Simulation summary

When a short-circuited TiN(111)/Al0.67Sc0.33N(0001)/TiN(111) capacitor with a wurtzite film and Ti-terminated electrodes (8 cation planes thick, ordered alloy with zigzag chains of the rarer cation, rock-salt TiN strained to fit the film, abrupt single-domain model, polarized from bottom to top, with one added N atom in the layer of cation plane 2 from the bottom, one per 55 Å², neutral cell, planes counted from the interface that the polarization points away from) is calculated with r²SCAN+rVV10 (remark: not checked against measurements; the electrode is strained by up to 5.6%), the polar cation–anion off-centring along the film normal in cation layer 7 is 0.51 Å and the polar cation–anion off-centring along the film normal in cation layer 8 is 0.55 Å. When (0001)-oriented wurtzite Al0.67Sc0.33N between shorted (111)-oriented platinum electrodes (8 cation planes thick, ordered alloy with zigzag chains of the rarer cation, fcc Pt strained to fit the film, abrupt single-domain model, with Nb in place of the metal of the electrode's first plane at its top interface, polarized toward the top interface, planes counted from the interface that the polarization points away from) is calculated with r²SCAN+rVV10 (remark: not checked against measurements; an electrode reconstructed), the polar cation–anion off-centring along the film normal in cation layer 7 is 0.49 Å and the polar cation–anion off-centring along the film normal in cation layer 8 is 0.53 Å.